Computed values

Ni3GeS4 (space group Fmm2)
functional: hybrid DFT (HSE06)
theoretical band-gap energy: 0.00 eV

Y5C (space group R-3m), under uniaxial strain of +2.4% in the [1-100] direction
functional: DFT-PBEsol
theoretical band-gap energy: 0.00 eV

Hf2Ni2Au (space group P4/mbm), (100)-plane biaxial strain: -3%, cell clamped out of plane
functional: DFT (r2SCAN)
theoretical band-gap energy: 0.00 eV

Ti3Ru4Zn (space group R-3m)
functional: HISS
theoretical band-gap energy: 0.00 eV